crystal	symmetry	method	remark	highest Γ-point phonon frequency [cm^-1]
V4Se3S5	Cm	rVV10	without LO-TO splitting	375